According to DFT-PBEsol, the band of the rock of CH3 bonded to C (mixed with the C-C stretch of CH3 bonded to C; the 3rd highest in wavenumber of 4 such; 5 modes per cell) at the reacting site after the step Hf(NEtMe)4 → Hf(NEtMe)3* + NEtMe* on bare β-Si3N4(0001) (1.5 nm² cell) (remark: not checked against measurements; the product may have lower forms) has an IR intensity per cell with the field normal to the surface of 9.0 km/mol.
At the HSE06-D3(BJ)//r²SCAN+rVV10 level, the reaction [C4H10O3P]H* + MoO2Cl2 → [C4H10O3P]MoOCl2(OH)* at a full inhibitor layer of butylphosphonic acid (bound by BuPO3H2 + OH* → PC4H10O3* + H2O; 4.5 per nm²), less one molecule per cell, on hydroxylated m-ZrO<sub>2</sub>(-111) with 4.5 × 10¹⁴ bridging OH/cm² (slab cell with a surface area of 1.33 nm²) (remark: not checked against measurements; an unconfirmed saddle; the reference layer relaxed to a lower form) shows a transition-state level, with the zero of energy at the separated reactants of 0.70 eV and an activation energy from the adsorbed state of 1.72 eV.
According to CCSD(T)//ωB97X-D3(BJ), electron-impact ion-pair formation from gas-phase Se(OH) giving Se⁺ + OH⁻ (remark: not checked against measurements) has an E<sub>th</sub> (thermochemical, 0 K) of 10.58 eV.
According to LC-ωPBE-D3(BJ)/SMD//B3LYP-D4 with no outer waters and a literature proton hydration energy, the aqueous half-reaction [Cu(CH2N5)2(H2O)3] + e⁻ ⇌ [Cu(CH2N5)2]⁻ + 3 H2O (ligand, in any protonation state: 5-aminotetrazolate) (remark: the same calculation in ωB97M-V/SMD missed its lab check; the method's mean absolute error on like measurements is 0.44 V) has a standard electrode potential relative to the standard hydrogen electrode (SHE) of 0.90 V.
At the LAK on r²SCAN geometries level, an In atom (bonded to 7 O; to 6 O without the defect; 3.77 Å from the defect) at an O vacancy holding one H (charge +1; as H on metal; the missing O was bonded to 3 In and 1 Ga; nearest metals Ga at 1.9 Å, In at 2.2 Å, In at 2.5 Å, In at 2.8 Å and In at 3.2 Å) in amorphous In-Ga oxide (In:Ga = 1:1) (remark: such values missed their lab check, which had only other elements; a learned potential made the glass) shows an indium-115 quadrupolar coupling C_Q of -218 MHz.
According to scalar-relativistic r²SCAN, an isolated pair of neutral Pd and Os atoms (lowest electronic state found, spin-unrestricted) has a ⟨S**2⟩ at r = 1.5 Å of 2.01, a ⟨S**2⟩ at r = 1.6 Å of 6.02, a ⟨S**2⟩ at r = 1.8 Å of 6.03, a ⟨S**2⟩ at r = 2 Å of 6.04 and a ⟨S**2⟩ at r = 2.2 Å of 6.08.
At the DFT-r2SCAN level, InMg<sub>3</sub> in P6<sub>3</sub>/mmc shows a unit cell dimension a of 6.301 Å and a unit cell dimension c of 5.162 Å.
At the binary-encounter-Bethe (BEB) theory on Hartree-Fock orbitals with an ωB97M-V threshold level, gaseous SiF3(acac) (name: (acetylacetonato)trifluorosilane) (remark: not checked against measurements) shows a maximum total ionisation cross section by electron impact of 17.0 Å² and an electron impact energy at maximum σ<sub>ion</sub> of 98 eV.
According to DFT-HSE06, a substitutional fluorine impurity at the oxygen site complexed with the hydrogen interstitial in cubic Y<sub>2</sub>O<sub>3</sub> (lowest-energy configuration for each charge state) (remark: the pair may not be bound; not checked against measurements) has a lowest principal elastic dipole moment at charge +2 and E<sub>F</sub> = E<sub>v</sub> (positive sign: defect expands the lattice) of 2.7 eV, an elastic dipole tensor, middle principal component, q = +2, E<sub>F</sub> at VBM, positive if the defect expands the lattice of 4.8 eV and a highest elastic dipole principal value for the defect with charge +2, Fermi level at the top of the valence band (expansion positive) of 6.5 eV.
At the DFT-HSE06 level, LuSi in Cmcm (r2SCAN cell and atomic positions, with b > a > c) shows a ballistic-limit conductance per cross-sectional area, current crossing the (111) plane of 0.571 ×10¹⁵ S/m².
At the r²SCAN+rVV10 level, Ce(Hf) substitutional point defect at the 180° domain wall with (010) wall plane in FE orthorhombic Pca2_1 HfO<sub>2</sub> (tetragonal order reversed and polar layers in registry across the DW (local Pbca structure), defect charge 0, site (0, 0, 0) of the nonpolar reference cell, 1 defect/53 Å² of DW) shows a shortest bond length of Ce at its most favourable position at the domain wall of 2.13 Å, a Bader partial charge of the cerium atom at its most favorable site at the domain wall of 2.41 e, a d<sub>min</sub>(Ce) in the preferred domain of 2.12 Å and a Bader partial charge of the cerium atom in its preferred domain of 2.41 e.
According to detailed balance with unit sticking on rev-vdW-DF2, AlCl₃ on the Al/Co-terminated (110) surface of CoAl (remark: this method missed its lab check on binding energies; some starts fell apart, so it may be short-lived) has a log10 of the thermal desorption rate constant k<sub>des</sub> in s⁻¹ at 200 °C of -3.9, a log10 of the thermal desorption rate constant k<sub>des</sub> in s⁻¹ at 300 °C of -0.4 and a log10 of the thermal desorption rate constant k<sub>des</sub> in s⁻¹ at 400 °C of 2.0.
At the transition-state theory with Eckart tunneling on ωB97M-V//ωB97X-D3(BJ) level, the protolytic elimination of HF from AlF<sub>3</sub> + HCl to form AlClF<sub>2</sub> in the gas phase (remark: this method missed its lab check on rates; in ωB97M-V at 300 °C it's limited by the products' separation, so only an upper bound; overstated, as the saddle lies below the reactants) shows a log10 k<sub>HPL</sub> at 100 °C (k in cm³/molecule/s) of -12.2, a log10 k<sub>HPL</sub> at 200 °C (k in cm³/molecule/s) of -11.5, a log10 k<sub>HPL</sub> at 300 °C (k in cm³/molecule/s) of -11.2 and a log10 k<sub>HPL</sub> at 400 °C (k in cm³/molecule/s) of -11.2.
According to r²SCAN+rVV10, polar Pca2₁ orthorhombic HfO<sub>2</sub> (single-domain (011) epitaxial film at +1% in-plane biaxial strain, 1 ∥ long axis, 3 ∥ polarization defined relative to the fluorite phase) (remark: not checked against measurements) has an e33 piezoelectric coefficient of -1.48 C/m², an e31 piezoelectric coefficient of -2.05 C/m², an e32 piezoelectric coefficient of -1.59 C/m², an e15 piezoelectric coefficient of -0.36 C/m² and an e24 piezoelectric coefficient of 0.59 C/m².
According to HSE06 ΔSCF on r²SCAN geometries, a substitutional carbon impurity at the oxygen site complexed with a substitutional fluorine impurity at the oxygen site in β-Ga<sub>2</sub>O<sub>3</sub> (charge +1, on the O site with 3 Ga at 1.84 to 1.94 Å, atom: Ga with 4 O at 1.93 to 2.24 Å, 1 C at 1.95 Å and 1 F at 2.26 Å, 2.0 Å from the defect) (remark: such values missed their lab check, which had only other elements) has a Ga 2p BE shift referenced to the same crystallographic site in the pristine host of 0.25 eV and a ΔE<sub>B</sub>(Ga 2p) relative to the perfect-crystal Ga site average of 0.21 eV.
According to RPBE//rev-vdW-DF2, the surface reaction Al(C<sub>2</sub>H<sub>5</sub>)<sub>2</sub>I_ads → Al(C<sub>2</sub>H<sub>5</sub>)I_ads + C<sub>2</sub>H<sub>5</sub>_ads on Al<sub>3</sub>Ta(110), Al termination (remark: this method puts whole depositions too far uphill) has a reaction energy for separately adsorbed reactants and products of 0.00 eV.
At the r²SCAN+rVV10//rev-vdW-DF2 level, atomic O adsorbed on Ir(111) precovered with 1.2 (MeCp) per nm² (1.61 nm² cell) (remark: the same calculation in rev-vdW-DF2 missed its lab check on clean surfaces; the clean surface's cell may differ in width) shows a change in adsorption energy relative to the clean surface (positive = weaker binding) of -0.02 eV.
At the optB88-vdW//rev-vdW-DF2 level, the reaction Cu(P(CH3)3)(acac)* → Cu(CH3C(O)CHC(CH2)O)(P(CH3)3)* + H* on Al-terminated θ-CuAl2(001) (acac: acetylacetonate) (remark: the same calculation in rev-vdW-DF2 missed its lab check; a bond is so stretched that an adsorbate may be little more than its pieces; a reactant or product has no intact minimum) shows a barrier height from the adsorbed reactant to the transition state of 1.79 eV.
At the r²SCAN+rVV10 level, a free-standing wurtzite (P6_3mc) GaN(10-10) slab with 6 cation layers (2×1 in-plane cell, uptake of 1 H<sub>2</sub>O per face per 33 Å²) (remark: not checked against measurements) shows a mean d(M–N_3c) at the surface of 1.88 Å, an average q<sub>Bader</sub> of surface N bound to 3 cations of -1.59 e, a mean d(M–N_4c) at the surface of 1.97 Å, an average q<sub>Bader</sub> of surface N bound to 4 cations of -1.60 e, a mean d(M–NH<sub>2</sub>) for surface NH<sub>2</sub> bonded to 2 cations of 2.10 Å and a mean Bader charge q<sub>B</sub> of surface NH<sub>2</sub> species shared by 2 metal centres of -0.52 e.
According to DFT-r2SCAN, an O atom (bonded to 2 In, 1 Ga and 2 Zn at 2.05 to 2.32 Å) in amorphous In-Ga-Zn oxide (In:Ga:Zn = 1:1:2) (defect-free, quenched sample 6) (remark: such values missed their lab check; a learned potential made the glass) has a C_Q(¹⁷O) of 2.62 MHz and an asymmetry η<sub>Q</sub> of the quadrupole coupling tensor of 0.64.
According to r²SCAN+rVV10, W(NtBu)2(NMe2)2 adsorbed on amorphous Al2O3 with 7.2 OH per nm² (coverage 0.45 per nm², intact) (remark: one small patch, and a learned potential made the glass; the surface is metastable, as it has a lower form; at best metastable, as a reacted form is lower in r2SCAN+rVV10) has a surface distortion energy of 0.94 eV, an energy cost of distorting the adsorbate from its free geometry to its adsorbed geometry of 1.64 eV, an adsorbate-surface interaction energy E<sub>int</sub> at the adsorbed geometry of -4.14 eV and a nonlocal vdW term of the adsorption energy of -0.94 eV.
According to HSE06-D3(BJ)//r²SCAN+rVV10, the reaction HfH3* + F* + SiH4(g) → HfH4* + SiH3F(g) at a top Hf atom (originally bonded to 6 F) on HfF<sub>4</sub> (100) (A = 1.52 nm² per surface cell) (remark: not checked against measurements) has a ΔE of ligand uptake of 0.90 eV.
At the PBE0-D3(BJ)//ωB97X-D3(BJ) level, gaseous BMe(PH3) (name: methyl(phosphine)boron) (remark: not checked against measurements; a ground state's spin is unsure; a structure keeps a stray imaginary mode) shows a first adiabatic ionization energy (cation relaxes to a rearranged structure) of 5.90 eV.
At the HSE06 on r²SCAN geometries level, a Zn atom (neighbours O at 1.86, 1.93 and 1.96 Å; nearest metal Ga at 2.52 Å; 2.68 Å from the defect) at an O vacancy holding one H (charge 0; as H on metal; the missing O was bonded to 1 Ga and 3 Zn; nearest metals Ga at 1.7 Å, Zn at 2.2 Å, Zn at 2.3 Å, Zn at 2.7 Å and Zn at 3.3 Å) in amorphous GaZnO_x (Ga/Zn = 1/5) (remark: a learned potential made the glass; it may ionize in a larger cell; this form is never the stable one in HSE06) shows a N<sub>s</sub>↑ − N<sub>s</sub>↓ in the atom's PAW sphere of 0.032 electrons, a p spin population ρ<sub>p</sub> inside the atom's PAW sphere of 0.056 electrons and an atomic d spin population ρ<sub>d</sub> within the PAW radius of 0.024 electrons.